Computed values

With HSE06, we obtain for Mn2FeTaO6 (R3, rhombohedral) a net magnetic moment of 0.0 μB/atom.
With r2SCAN, we obtain for L12 MnPd3 (Pm-3m, cubic) (remark: the magnetic order is undecided) a net magnetic moment of 0.0 μB/atom.
With r2SCAN+U, we obtain for LiMn2F7 (C2/c, monoclinic) (remark: the magnetic order is undecided) a net magnetic moment of 0.8 μB/atom.
Calculations on MgZn3Se4 (I-42m) with HSEsol yield a net magnetic moment of 0.0 μB/atom.
With r2SCAN+rVV10, we obtain for InAlSb2 (I-42d, tetragonal) a net magnetic moment of 0.0 μB/atom.
Calculations on U3Co2Si7 (Cmmm, orthorhombic) with r2SCAN yield a net magnetic moment of 0.0 μB/atom.
With r2SCAN+rVV10, we obtain for CaIn (I4/mmm) a net magnetic moment of 0.0 μB/atom.
Calculations on Ni2Rh (I4/mmm, tetragonal) with r2SCAN yield a net magnetic moment of 0.9 μB/atom.